r²SCAN predicts that LaCuGa (space group P6_3/mmc) (remark: doubtful: it relaxed to a cell whose proportions differ from the given one's by over 8%) has an elastic stiffness c33 of 68.06 GPa, an elastic stiffness c44 of 15.02 GPa, a νH of 0.388, an isotropic aggregate VP of 3.703 km/s, an isotropic aggregate VS of 1.586 km/s and a θD^el of 188.7 K.

HSEsol predicts that Ti4InN2S (space group P-6m2) has an elastic stiffness c33 of 336.9 GPa, an elastic stiffness c44 of 131.1 GPa, a νH of 0.225, an isotropic aggregate VP of 7.527 km/s, an isotropic aggregate VS of 4.482 km/s and a θD^el of 632.5 K.

PBEsol gives Ta3TiV2Pt2 (space group I4mm) an elastic stiffness c33 of 313.0 GPa, an elastic stiffness c44 of 72.25 GPa, a νH of 0.373, an isotropic aggregate VP of 4.590 km/s, an isotropic aggregate VS of 2.066 km/s and a θD^el of 277.8 K.

PBEsol gives Mg3Pt2In2 (space group R-3m) an elastic stiffness c33 of 147.3 GPa, an elastic stiffness c44 of 26.07 GPa, a νH of 0.370, an isotropic aggregate VP of 3.895 km/s, an isotropic aggregate VS of 1.770 km/s and a θD^el of 222.8 K.